Calculated properties

PET-MAD-S 1.6 (machine-learned potential) run on La3ZnCd2 in P4/mmm finished: V/N = 28.7 Å3/atom
DFT (PBEsol) run on TiTaCu2Ge4 in P4mm finished: density of states within about 0.2 eV of the Fermi energy = 0.202 states/eV per atom, G_Hill = 90.54 GPa, Young's modulus E in the Hill approximation = 225.6 GPa, second-order elastic constant C11 = 248.2 GPa, second-order elastic constant C12 = 109.3 GPa, second-order elastic constant C13 = 99.10 GPa
BLYP run on Ti4TaIr3 in I4/mmm finished: density of states within about 0.2 eV of the Fermi energy = 0.448 states/eV per atom
SevenNet-0 (machine-learned potential) run on La3As2Te in Immm finished: formation enthalpy = -1.63 eV atom⁻¹
evGW0@r²SCAN run on ordered Ga0.25Al0.75P0.75Sb0.25 in Pmm2 finished: theoretical E_g (direct) = 1.736 eV
DFT (PBEsol) run on InGa2BSb4 in Pm, biaxial ε_∥ = +2%, (001) plane finished: softest optical mode frequency at q = 0 (negative if unstable) = 33.67 cm⁻¹
r2SCAN meta-GGA run on Rb2Mg2SbBi in P4mm finished: hole eff. mass (directional harmonic avg.) = 0.483 m_e
PET-MAD-S 1.6 (machine-learned potential) run on ordered Hf0.5Zr0.5TaSi in Fmm2 finished: softest optical mode frequency at q = 0 (negative if unstable) = 99.54 cm⁻¹